DFT results

Crystal & Space group & System & Functional & Remark & Result \\
\hline
Co3Ni2 & P-3m1 & - & PBEsol+DMFT & - & largest lasting moment of a d shell in the paramagnet 0.749 μB; largest instantaneous moment of a d shell 1.607 μB; mass enhancement of the quasiparticles 2.084 \\
Na$_2$Hg$_2$AsP & #115 & - & vdW-DF-C09 & - & theoretical band gap 0.00 eV \\
ilmenite-type ZnTiO$_3$ & - & +1% uniaxial strain along [0001] & GGA-PBEsol & - & hole mass (harmonic mean over directions) 1.393 m_e; energy relative to the unstrained cell 0.566 meV/atom; uniaxial stress, positive in tension 2.064 GPa \\
MgAgP & #129 & - & r²SCAN & - & shear modulus (Hill average) 37.19 GPa; Young's modulus (Hill average) 97.43 GPa; elastic constant C11 143.3 GPa; elastic constant C12 41.42 GPa; elastic constant C13 66.47 GPa; elastic constant C33 134.5 GPa \\
ordered Cs$_{2.5}$K$_{0.5}$P & #187 & - & r²SCAN & - & volume 44.3 Å³/atom \\
TaAs & #109 & +5.4% shear strain between [110] and [001] & SOGGA & - & theoretical band gap 0.00 eV \\
TiVCu & #65 & on the lattice of HfTiCu & r²SCAN & doubtful & net magnetic moment 0.38 μB/atom \\
SrIr4P3 & P4/mmm & - & r²SCAN & - & density of states within about 0.2 eV of the Fermi level 0.326 states/eV per atom \\
Y$_3$Rh$_2$PdIn$_3$ & #189 & - & r²SCAN & - & lattice constant a 7.538 Å; lattice constant c 3.904 Å; density 7.981 g/cm³; mean distance to the nearest neighbour 2.855 Å \\
Pt$_5$Ni$_3$ & #166 & - & EAM (force field) & - & bulk modulus 234 GPa \\
Ru$_6$Al$_4$SiGe & #12 & -0.5% uniaxial strain along [100] & optB88-vdW & - & density of states within about 0.4 eV of the Fermi level 0.558 states/eV per atom \\
CuCPS & #160 & - & r²SCAN & - & theoretical band gap 0.63 eV \\